Simulation summary

Crystal & System & Theory & ΔE_ZPE, adsorbed reactant to TS [eV] & Zero-point energy correction to the TS energy with respect to the isolated reactants [eV] & Zero-point contribution to the adsorption energy of the reactant [eV] & ZPE correction to ΔE_rxn (product relative to separated reactants) [eV] \\
\hline
F-terminated Si(100)-(2×1) (one F per dimer atom) & etch step (*Si)2(*SiF)SnF + HF(g) → (*Si)(*SiF)SnF2 + *SiH (HF breaking the Sn-Si back bond; Sn in place of the reacting Si atom), A_cell = 1.18 nm² & r2SCAN+rVV10 & -0.15 & -0.08 & 0.08 & 0.00 \\